compound  symmetry  case  method  remark  result
InGaZnO4 in the amorphous phase  -  O atom (neighbours Zn at 1.85 Å (which has 3 O), Ga at 1.92 Å (4 O), Zn at 2.14 Å (4 O), In at 2.41 Å (6 O); 1.92 Å from the defect) at an O vacancy (charge +2; the missing O was bonded to 1 Ga and 2 Zn; nearest metals Zn at 2.0 Å, Zn at 2.0 Å, Ga at 2.6 Å, Ga at 2.9 Å and In at 3.7 Å), spectral broadening 1 eV, measured ZnO peak used as the energy calibration standard  LAK with a full core hole on r²SCAN geometries  not checked against measurements; a learned potential made the glass; includes a lasting rearrangement of the glass  O K-edge XANES peak height (absolute cross section, peak 1 of 3) 1.17 Mb; σ_abs at O K-edge peak 2 of 3 0.66 Mb; O K-edge XAS peak height (absolute cross section, 3rd of 3 peaks) 0.64 Mb
α-Al2O3  R-3c  Rh on Al's site, net spin 1 μB at charge +1 and 0 μB at charge 0  HSE06  -  configuration coordinate displacement ΔQ for the +1/0 transition 0.82 amu^½ Å; largest atom displacement on changing charge state, +1/0 0.06 angstrom
(101) symmetric tilt grain boundary about the [010] axis in θ-CuAl2, with Ta replacing Al  -  solute coverage of 4.34 nm⁻²  LAK + Landauer transport  the same calculation in r2SCAN missed its lab check on pure metals' clean boundaries; a lower structure of the clean boundary exists; may not be converged  solute contribution to the specific grain boundary resistance 0.769 fΩ m²; resistance–area product (RA) 1.45 fΩ m²; mean electron reflectance 58.0 %; area-normalized Landauer conductance 0.4016 ×10¹⁵ S/m²
dititanium nitride  #136  neutral N vacancy defect (Vac_N), N chemical potential set to that of the pure element  r2SCAN  not checked against measurements  E_form 4.5 eV